La3Ru2 (R-3c), Zr substituting for La, 1 in 18 / HISS / N(E) within ~0.4 eV of EF: 0.392 states/eV per atom
Cr5B2Ge (I4/mcm), neutral Ge-on-B antisite, 32-atom cell / r2SCAN+rVV10 / N(E) within ~0.4 eV of EF: 0.907 states/eV per atom
Hf₃Sc₅N₈ (R3̄m), C_N (next to 2 Hf and 4 Sc), 1 in 16 / DFT (r2SCAN) / N(E) within ~0.4 eV of EF: 0.174 states/eV per atom
TiMoNi4Si9 (Cm), Cu substituting for Ni (site 4 of 4), 1 in 12 / optPBE-vdW / N(E) within ~0.4 eV of EF: 0.441 states/eV per atom
Mn3RhN (P-4m2), Co substituting for Rh, 1 in 8 / DFT (r2SCAN) / N(E) within ~0.4 eV of EF: 0.456 states/eV per atom / spin polarisation of the electronic states near the Fermi level: -3.19 % / cell spin magnetic moment: 1.135 μB / largest atomic spin magnetic moment: 3.336 μB
AgTi₃S₆ (P3̄1c), P_S, 1 in 24 / DFT (PBEsol) / N(E) within ~0.4 eV of EF: 0.369 states/eV per atom
AlCu₅Ni₂ (Pbam), Vac_Cu× (site 3 of 3), 32-atom cell / HSEsol / N(E) within ~0.4 eV of EF: 0.234 states/eV per atom
SnZnPdIr (I4̄m2) / DFT-LDA / N(E) within ~0.4 eV of EF: 0.375 states/eV per atom
Ti5NbCN5 (P3m1), neutral C interstitial, 48-atom cell / DFT (r2SCAN) / N(E) within ~0.4 eV of EF: 0.371 states/eV per atom
Ga₄Rh₅Ta (P4/mmm), Vac_Rh× (14-fold site), 40-atom cell / r2SCAN+SOC / N(E) within ~0.4 eV of EF: 0.374 states/eV per atom
ε-Al₈Fe₅, Zn_Al (11-fold site), 1 in 16 / DFT (PBEsol) / N(E) within ~0.4 eV of EF: 0.517 states/eV per atom / spin polarisation of the electronic states near the Fermi level: -44.05 % / cell spin magnetic moment: 14.92 μB / largest atomic spin magnetic moment: 1.894 μB
In₂Al₂Cu₂Ag (Amm2) / r2SCAN+D4 / N(E) within ~0.4 eV of EF: 0.342 states/eV per atom
Rh₃Nb₁₃ (Amm2), Rh_Nb× (site 1 of 7), 32-atom cell / r2SCAN+D3(BJ)-ATM / N(E) within ~0.4 eV of EF: 0.800 states/eV per atom
ordered Sn₀.₂₅Si₀.₇₅ (Pm), Vac_Sn× (site 1 of 3), 24-atom cell / SCAN / N(E) within ~0.4 eV of EF: 0.157 states/eV per atom
CaCoPdGe2 (I-4m2), neutral Pd vacancy, 25-atom cell / HISS / N(E) within ~0.4 eV of EF: 0.323 states/eV per atom / spin polarisation of the electronic states near the Fermi level: 5.84 % / cell spin magnetic moment: 8.223 μB / largest atomic spin magnetic moment: 1.904 μB
zirconium disilicide (ZrSi₂) (C2/c) / DFT-LDA / N(E) within ~0.4 eV of EF: 0.270 states/eV per atom
NiHf₄Si (I422), Vac_Si×, 24-atom cell / hybrid DFT (HSE06) / N(E) within ~0.4 eV of EF: 0.779 states/eV per atom
BiNiLa (P6₃/mmc), Sb_Bi, 1 in 12 / rMS-RPBEl / N(E) within ~0.4 eV of EF: 0.554 states/eV per atom
Au₂Ca₂Ba (Cmc2₁), Sr_Ba, 1 in 6 / DFT (PBEsol) / N(E) within ~0.4 eV of EF: 0.712 states/eV per atom
MoGa5 (C2/c), Sn substituting for Ga (10-fold site), 1 in 30 / HISS / N(E) within ~0.4 eV of EF: 0.226 states/eV per atom
GaTa₄GeC₂ (P6̄m2), vanadium-on-Ta substitution (site 2 of 2), 1 in 16 / DFT (PBEsol) / N(E) within ~0.4 eV of EF: 0.412 states/eV per atom
Sc₈SiAs₃Te₄ (R3̄m), Vac_As×, 32-atom cell / r2SCAN+SOC / N(E) within ~0.4 eV of EF: 0.451 states/eV per atom
L21 FeCo₂Si, Zr_Co, 1 in 16 / LDA (VWN) / N(E) within ~0.4 eV of EF: 1.139 states/eV per atom / spin polarisation of the electronic states near the Fermi level: -61.60 % / cell spin magnetic moment: 36.46 μB / largest atomic spin magnetic moment: 2.635 μB
InTi₃O (Cmcm) / SG4 / N(E) within ~0.4 eV of EF: 0.668 states/eV per atom